{"compound": "TaTiAl₈", "space_group": "#10", "method": "EAM (force field)", "remark": "doubtful: it relaxed to a cell whose proportions differ from the given one's by over 8%", "volume [Å³ per atom]": 16.9}
{"compound": "SiGeO4", "space_group": "P21", "system": "(100) surface, 4.4 Å film", "method": "DFT (LDA)", "electron affinity [eV]": 4.63}
{"compound": "AlTaO4", "space_group": "Pbcn", "system": "(010) surface, 16.9 Å film", "method": "DFT-PBEsol", "electron affinity [eV]": 3.83}
{"compound": "Hg₂SSe", "space_group": "#156", "system": "(112̄0) slab, 4.3 Å slab", "method": "DFT-PBEsol", "electron affinity [eV]": 4.08}
{"compound": "Bi₂Sb₂SeTe₅", "system": "neutral Te-on-Bi antisite defect (Te_Bi) in a sheet, 20-atom host supercell, chemical potentials taken from the elemental phases", "method": "DFT-PBEsol", "defect formation energy [eV]": 1.09}
{"compound": "LaY", "space_group": "P3m1", "method": "SevenNet-0 (machine-learned potential)", "lowest optical phonon at the zone centre (negative if imaginary) [cm⁻¹]": 26.18}
{"compound": "wurtzite SiGe", "space_group": "P63mc", "system": "neutral Ge vacancy, 36-atom cell", "method": "DFT-PBE", "calculated gap between filled and empty levels [eV]": 0.000}
{"compound": "cesium bifluoride", "system": "(100)-oriented film, slab thickness of about 9 Å, indexed in the ordered cell, F atoms nearest the surface replaced with Br", "method": "hybrid DFT (HSE06)", "electron affinity [eV]": 1.84}
{"compound": "MgCd₃Te₄", "space_group": "#160", "method": "DFT-PBEsol", "calculated smallest direct gap [eV]": 0.929}
{"compound": "delafossite AgInO2", "space_group": "R-3m", "method": "r2SCAN+rVV10", "elastic constant C44 [GPa]": 7.77, "Poisson's ratio (Hill average)": 0.394}
{"compound": "GeSi₃O₈", "space_group": "#65", "system": "neutral Si-site vacancy (V_Si) (site 2 of 2), supercell of 24 atoms", "method": "DFT (r2SCAN)", "net spin moment of the cell [μB]": 3.969, "largest spin moment on one atom [μB]": 0.555}
{"compound": "SnGeTe₂", "space_group": "#8", "system": "(010) slab, 4.3 Å slab", "method": "DFT-PBEsol", "surface energy [J/m²]": 0.27}
{"compound": "HfZr₂SiO₈", "space_group": "#82", "system": "neutral Si-on-Zr antisite defect (Si_Zr) (4-fold site), supercell of 24 atoms", "method": "RPBE", "calculated widest gap near the Fermi level [eV]": 4.014, "calculated gap between filled and empty levels [eV]": 4.014}
{"compound": "orthorhombic silver sulfate", "system": "(010) slab, 5.7 Å slab", "method": "DFT-PBEsol", "electron affinity [eV]": 4.88}
{"compound": "Ga₃PAsSb", "space_group": "#44", "system": "(100) slab, 6.0 Å slab", "method": "DFT-PBE", "ionization potential [eV]": 4.72}
{"compound": "Ta3V", "space_group": "P2/m", "system": "neutral Ta vacancy (14-fold site), under -0.8% of biaxial strain in the (001) plane ({211} on the underlying cubic axes), 32-atom cell", "method": "r2SCAN+SOC", "density of states within about 0.4 eV of the Fermi level [states/eV per atom]": 1.275}
{"compound": "Cu₃Sn", "space_group": "#194", "system": "(0001) slab, 10.8 Å slab", "method": "WC", "density of states within about 0.2 eV of the Fermi level [states/eV per atom]": 0.396}
{"compound": "Ga₆AsP₃N₂", "space_group": "#1", "method": "r2SCAN+rVV10", "remark": "doubtful: it includes the strain energy of another functional's geometry", "energy of formation [eV per atom]": -0.46}
{"compound": "ScGaAlN3", "space_group": "Imm2", "system": "(010) surface, 6.6 Å film", "method": "DFT-PBE", "ionization potential [eV]": 4.49}
{"compound": "SnSiGe₂", "space_group": "#160", "method": "DFT (r2SCAN)", "density of states within about 0.4 eV of the Fermi level [states/eV per atom]": 0.048}
{"compound": "NbMoB₄", "space_group": "#47", "system": "neutral Nb-on-Mo antisite defect (Nb_Mo), 24-atom host supercell, chemical potentials taken from the elemental phases", "method": "DFT-PBEsol", "defect formation energy [eV]": -1.30}
{"compound": "NiIn₂", "space_group": "#140", "system": "(101) slab, 10.5 Å slab", "method": "DFT (r2SCAN)", "remark": "doubtful: it includes the strain energy of another functional's geometry", "surface energy [J/m²]": 0.79}
{"compound": "InAlN₂", "space_group": "#156", "system": "(112̄0) slab, 9.9 Å slab", "method": "DFT-PBE", "ionization potential [eV]": 5.29}
{"compound": "Ba3Sr2CdO6", "space_group": "Pmmm", "method": "SevenNet-l3i5 (machine-learned potential)", "remark": "doubtful: the cell and its end members may not have kept one structure", "energy of mixing from Sr5CdO6 and Ba5CdO6 in the Pmmm structure [meV/atom]": 63.47}
{"compound": "PdNiGe₂", "space_group": "#31", "system": "(010) slab, 11.2 Å slab", "method": "optB86b-vdW", "remark": "doubtful: it includes the strain energy of another functional's geometry", "surface energy [J/m²]": 1.67}
{"compound": "ZrSiC₂", "space_group": "#186", "system": "Ta on the Zr site (Ta_Zr), 1-in-8 replacement", "method": "DFT (r2SCAN)", "remark": "doubtful", "net spin moment of the cell [μB]": 0.149, "largest spin moment on one atom [μB]": 0.012}
{"compound": "LiCuO", "space_group": "#139", "system": "(110) slab, 12.0 Å slab", "method": "DFT-PBEsol", "electron affinity [eV]": 2.39}
{"compound": "InGaSb₂", "space_group": "#160", "system": "Te on the Sb site (Te_Sb) (next to 4 In), 25% Te substitution", "method": "DFT (r2SCAN)", "lattice constant a [Å]": 4.495, "lattice constant c [Å]": 45.97, "mean distance from the doped site to its 4 nearest neighbours [Å]": 2.948, "change in volume per atom [%]": 4.638}
{"compound": "HfZrTiS₆", "space_group": "#146", "method": "rev-vdW-DF2", "hole mass (harmonic mean over directions) [m_e]": 0.653}
{"compound": "ScVC₂", "space_group": "#166", "system": "(112̄0) slab, 4.6 Å slab", "method": "DFT-PBE", "work function [eV]": 3.95}
{"compound": "zirconium disulfide", "space_group": "#62", "method": "HSE06@PBE", "calculated band gap [eV]": 1.33, "experiment": "ZrS2 (phase not stated): band gap 1.68 eV (single crystal, 298 K, indirect, E perpendicular to c, optical transmission)"}
{"compound": "Zr3Si3N8", "space_group": "R3", "method": "DFT-PBEsol", "energy of formation [eV per atom]": -1.25}